Simulation summary

* hydroxylated monoclinic HfO2(-111), with 2.3 terminal OH and 2.3 bridging OH per nm², surface Hf atom (bonded to 6 O, and to N of the adsorbate; 1.5 Å below the adsorbate-free surface's top heavy atom; one of 2 alike) beside intact adsorbed Mo(NtBu)2(NMe2)2, coverage 0.57 per nm²: r2SCAN+rVV10 Hf-O bond length (min) 2.05 Å, Hf-O bond length (max) 2.21 Å, Hf–N(ads) bond length 2.35 Å